First-principles data

r²SCAN+D3(BJ) run on HfZrTi2Se8 (P3m1), P substituting for Se (site 5 of 8), 4.17% P finished: unit-cell edge length a = 3.665 Å, c = 23.98 Å, average distance from the dopant site to its 3 nearest neighbors = 2.431 Å, per-atom volume change ΔV/V0 = -1.326 %
PBE+D3(BJ) run on rhombohedral Ba2HF3(11-20) surface (R3m), thickness t = 8.7 Å (remark: doubtful) finished: computed minimum direct band gap = 4.418 eV
PBE+D3 run on rhombohedral Sb2Se2Te (R-3m), sheet, 1L finished: CBM depth below vacuum = 4.56 eV
r2SCAN run on rhombohedral ordered Na0.5Li0.5TaO3 (R3), substitutional Ti on the Ta site (site 2 of 2), 1/8 substitution (remark: doubtful) finished: net spin magnetic moment per cell = 1 Bohr magnetons